First-principles data

1. rhombohedral HfSi<sub>5</sub>C<sub>6</sub> in R3, rhombohedral, +3% biaxial strain in the (0001) plane: DFT-r2SCAN cell parameter a 5.696 Å, lattice parameter c 14.92 Å, ρ 4.646 g/cm³, mean nearest-neighbor separation 1.921 Å, smallest first-neighbour distance of silicon 1.879 Å, longest Si bond length in the first coordination shell 2.062 Å